crystal & symmetry & case & theory & remark & result \\
\hline
Ir & Fm-3m & tensile axis [100], superimposed isotropic tension held at 2 GPa, remaining stresses relaxed, with the hydrostatically expanded crystal as the stress and strain reference & RPBE & - & true tensile stress at 1% strain 4.20 GPa; true tensile stress at 2.5% strain 10.4 GPa; true tensile stress at 5% strain 19.7 GPa; true tensile stress at 7.5% strain 27.5 GPa; true tensile stress at 10% strain 33.8 GPa \\
chlorinated monoclinic HfO2(-111) surface at a Cl coverage of 9.2 nm⁻² & - & ligand transfer Cl* + Al(CH3)3 → CH3* + AlCl(CH3)2, which hands CH3 to a top Hf atom (originally bonded to 4 O and 3 Cl), A = 1.31 nm² per surface cell & HSE06-D3(BJ)//r2SCAN+rVV10 & r2SCAN+rVV10 missed its lab check on barriers; a lower path may exist; includes the strain of a crowded layer & energy barrier from the adsorbed state 1.29 eV; TS energy relative to separated reactants 0.55 eV; largest cumulative energy rise from any state to a later one on the reaction and desorption pathway 1.29 eV \\